| Crystal | System | Theory | Result |
|---|---|---|---|
| HfO₂:Sc (6.25 cat%) in the monoclinic P21/c phase with compensating V_O on 1.56% of sites | in-plane lattice fixed to the polar phase's (111) plane at +3% biaxial strain, most stable orientation of this phase, one Hf₃₀Sc₂O₆₃ special quasirandom structure | r2SCAN+rVV10 | effective coordination number of scandium 6.1; average bond length l_av of Sc 2.129 Å; effective coordination number of hafnium 6.6; average bond length l_av of Hf 2.124 Å; effective coordination number of oxygen 3.4; average bond length l_av of O 2.123 Å |
| scandium-doped ZrO₂, antipolar orthorhombic phase (Pbca), 6.25% of cation sites doped, 1.56% of oxygen sites vacant as compensation | in-plane lattice fixed to the polar phase's (111) plane at +3% biaxial strain, most stable orientation of this phase, one Zr₃₀Sc₂O₆₃ special quasirandom structure | r2SCAN+rVV10 | effective coordination number of scandium 6.2; average bond length l_av of Sc 2.165 Å; effective coordination number of zirconium 6.6; average bond length l_av of Zr 2.162 Å; effective coordination number of oxygen 3.4; average bond length l_av of O 2.162 Å |
| polar o-HfO₂ with 12.5% of the cations replaced by Sc and 3.12% of the O sites left vacant as compensation | zero pressure, one Hf₂₈Sc₄O₆₂ SQS | r2SCAN+rVV10 | effective coordination number of scandium 6.1; average bond length l_av of Sc 2.126 Å; effective coordination number of hafnium 6.6; average bond length l_av of Hf 2.125 Å; effective coordination number of oxygen 3.4; average bond length l_av of O 2.124 Å |
| scandium-doped Hf₀.₅Zr₀.₅O₂, antipolar orthorhombic phase (Pbca), 6.25% of cation sites doped, 1.56% of oxygen sites vacant as compensation | in-plane lattice fixed to the polar phase's (001) plane at -2% biaxial strain, most stable orientation of this phase, one Hf₁₅Zr₁₅Sc₂O₆₃ special quasirandom structure | r2SCAN+rVV10 | effective coordination number of scandium 6.3; average bond length l_av of Sc 2.141 Å; effective coordination number of hafnium 6.8; average bond length l_av of Hf 2.131 Å; effective coordination number of zirconium 6.7; average bond length l_av of Zr 2.143 Å |